Simulation summary

Task: estimate the r2SCAN+rVV10 result for the etch step (*Si)GeH2F + H2O(g) → *SiH + GeH2F(OH)(g) (H2O breaking the last Ge-Si back bond) on hydrogen-terminated silicon (111) with one Si-H bond per top-layer atom (periodic slab with a lateral area of 1.15 nm²).
Answer: change in the cell's outward dipole (at the transition state, from the surface before the step) 0.29 e Å, Hirshfeld charge of the reacting Si atom (at the transition state) -0.08 e, Hirshfeld charge of the reacting Ge atom (at the transition state) 0.48 e, Hirshfeld charge of the reacting O atom (at the transition state) -0.17 e, Hirshfeld charge of the reacting H atom (at the transition state) 0.06 e and change in the cell's outward dipole (after the step, with any gaseous product gone, from the surface before the step) 0.12 e Å

Q: What does r2SCAN+rVV10 give for the etch step F2(g) → F (on a further Ge) + F (on the site's own Ge), with none of the surface's bonds parted (the first reaction of F2 near the Ge-Ge back bond of (*Ge)2GeF2; once the site has reacted with 1 HF) on H/Ge(100)-(2×1) with H-Ge-Ge-H dimers (periodic slab with a lateral area of 1.28 nm²)?
A: The change in the cell's outward dipole (with the products adsorbed, from the surface before the step) is -0.40 e Å.

Q: What does r2SCAN+rVV10 give for the etch step (*O)3SiF + CF4(g) → (*O)2SiF2 + *OCF3 (CF4 breaking the Si-O back bond) on single-silanol-terminated (101) surface of α-cristobalite SiO<sub>2</sub> with a hydroxyl density of 4.9 nm⁻² (periodic slab with a lateral area of 1.63 nm²)?
A: The change in the cell's outward dipole (with the products adsorbed, from the surface before the step) is -0.10 e Å.

Task: estimate the r2SCAN+rVV10 result for the etch step *Al + *NH2 + HF(g) → *Al-F + NH3(g) (HF turning NH2 into NH3) on AlN(10-10), with one NH2 on each top Al and one H on each top N (0.93 nm² cell).
Answer: change in the cell's outward dipole (after the step, with any gaseous product gone, from the surface before the step) -0.15 e Å

Q: What does r2SCAN+rVV10 give for the etch step (*Ge)(*GeH)(*Si)Si(OH) + H2O(g) + H2O(g) → (*Ge)(*GeH)Si(OH)2 + *SiH + H2O(g) (H2O breaking the Si-Si back bond, with a second H2O as the proton's relay) on (2×1)-reconstructed Si<sub>0.5</sub>Ge<sub>0.5</sub>(100) surface with each dimer atom terminated by one hydrogen atom (silicon atom with starting bonds of 1.66 Å to oxygen, 2.36 Å to silicon and 2.41 and 2.47 Å to germanium, losing the 2.36 Å bond, 1.22 nm² simulation cell) (remark: one random arrangement of the alloy)?
A: The change in the cell's outward dipole (at the transition state, from the surface before the step) is 0.25 e Å and the change in the cell's outward dipole (after the step, with any gaseous product gone, from the surface before the step) is -0.01 e Å.

Q: What does r2SCAN+rVV10 give for a neutral In atom on Al's site in clean AlN(0001)-2×2 with Al adatoms (1.00 nm² cell)?
A: The change in the cell's outward dipole (with In in an adatom's place, from the slab with In in the fifth atomic layer) is -0.03 e Å, the change in the cell's outward dipole (with In in the top atomic layer (a site that bears an adatom), from the slab with In in the fifth atomic layer) is 0.05 e Å, the change in the cell's outward dipole (with In in the top atomic layer (a threefold site), from the slab with In in the fifth atomic layer) is 0.10 e Å and the change in the cell's outward dipole (with In in the third atomic layer, from the slab with In in the fifth atomic layer) is 0.07 e Å.

Q: What does r2SCAN+rVV10 give for the etch step SOCl2(g) → Cl (on 3 Mo) + SOCl (near the surface, with no covalent bond to it) (SOCl2 breaking its S-Cl bond) on monolayer MoS2, with one top S in 16 missing (1.40 nm² cell) (remark: the path was followed in a higher electronic state)?
A: The change in the cell's outward dipole (with the products adsorbed, from the surface before the step) is -0.10 e Å.

Task: estimate the r2SCAN+rVV10 result for the etch step CHF3(g) → CF2 (near the surface, with no covalent bond to it) + F (on 1 Ga) + H (on 1 N) (CHF3 breaking its C-F bond) on bare GaN(10-10) (0.99 nm² cell).
Answer: change in the cell's outward dipole (with the products adsorbed, from the surface before the step) -0.12 e Å

Q: What does r2SCAN+rVV10 give for the reaction H(g) + F* → HF(g) (abstraction by a radical) at a surface C atom on otherwise H-passivated 4H-SiC (000-1) surface (H on an adjacent C atom, 0.98 nm² surface cell)?
A: The change in the cell's outward dipole (at the transition state, from the surface before the step) is -0.11 e Å and the change in the cell's outward dipole (after the step, with any gaseous product gone, from the surface before the step) is 0.16 e Å.

Task: estimate the r2SCAN+rVV10 result for the etch step (*N)2(*NH)SiF + H2O(g) → (*N)2SiF(OH)···*NH2 (H2O adding across the Si-N back bond (to *NH); biaxially strained by +4%) on β-Si<sub>3</sub>N<sub>4</sub>(0001) with surface group densities of 6.0 nm⁻² for NH<sub>2</sub> and 6.0 nm⁻² for NH (periodic slab with a lateral area of 1.62 nm²).
Answer: change in the cell's outward dipole (with the products adsorbed, from the surface before the step) 0.07 e Å

Task: estimate the r2SCAN+rVV10 result for the etch step *Mg + *OH + HCl(g) → *Mg-Cl + H2O(g) (HCl turning OH into H2O) on hydroxylated MgO(111), with 13.1 bridging OH per nm² (0.91 nm² cell).
Answer: change in the cell's outward dipole (after the step, with any gaseous product gone, from the surface before the step) -0.47 e Å